At the r2SCAN+rVV10 level, the (201) surface of antipolar orthorhombic (Pbca) HfO2 (long axis a, with water at a chemical potential of -1.0 eV from a free molecule's energy at 0 K, lowest termination found) (remark: this method missed its lab check) shows an Es of 1.25 J m-2. According to r2SCAN+rVV10, the (011) surface of non-polar orthorhombic (Pbcn) ZrO2 (bare, lowest termination found) (remark: not checked against measurements; the Pbcn crystal isn't quite a minimum) has an Es of 1.93 J m-2.